Computed values

Compound	Space group	Method	Remark	Direct absorption edge (α = 1 μm⁻¹) [eV]	Calculated blueshift of the absorption onset from the bandgap [eV]	Direct absorption edge (α = 10 μm⁻¹) [eV]	Linear absorption coefficient (direct transitions, 589 nm) [per μm]	Limiting efficiency of a 0.5-micrometre-thick solar cell based on the direct absorption spectrum [%]
Cm(CN2)Cl	#11	r²SCAN shifted to the HSE06 gap	-	4.94	0.27	5.02	0.00	0.0
C21H14O2Se	P1	r²SCAN+rVV10 shifted to the HSE06 gap	-	3.13	0.03	3.67	0.00	3.0
C15H21BrO2	#4	r²SCAN+rVV10 shifted to the HSE06 gap	-	5.05	0.03	5.08	0.00	0.0
RhLaCa3O6	#167	r²SCAN shifted to the HSE06 gap	-	3.94	0.14	4.27	0.00	0.1
C18H18CuN8O16	#2	r²SCAN+rVV10 shifted to the HSE06 gap	-	3.07	0.09	3.36	0.00	3.9
C11H5AuCl2F5N	P-1	r²SCAN+rVV10 shifted to the HSE06 gap	-	3.71	0.23	4.88	0.00	0.7
MoFeO4F	#129	r²SCAN+U shifted to the HSE06 gap	-	3.68	0.38	4.22	0.00	0.8
Bi2Rb3Cl6F3	#164	r²SCAN+rVV10 shifted to the HSE06 gap	-	4.20	0.05	4.98	0.00	0.0
BaB2H6	#160	r²SCAN+rVV10 shifted to the HSE06 gap	-	5.10	0.29	5.74	0.00	0.0
C7H5Br2NS	#14	r²SCAN+rVV10 shifted to the HSE06 gap	-	3.92	0.11	4.22	0.00	0.1
LiSmW2O8	P-1	r²SCAN shifted to the HSE06 gap	4f levels left out	5.11	0.14	5.47	0.00	0.0
LiB5O9H2	#14	r²SCAN shifted to the HSE06 gap	-	8.50	0.53	9.02	0.00	0.0
RuCaLiF6	#163	r²SCAN shifted to the HSE06 gap	-	4.80	1.99	7.03	0.00	0.8
NbB5O10	P21/c	r²SCAN shifted to the HSE06 gap	-	5.20	0.00	5.29	0.00	0.0
HgTlCsCl4	#11	r²SCAN+rVV10 shifted to the HSE06 gap	-	4.02	0.16	4.18	0.00	0.0
Zn3CaO4	#38	r²SCAN shifted to the HSE06 gap	-	2.90	0.06	3.70	0.00	5.7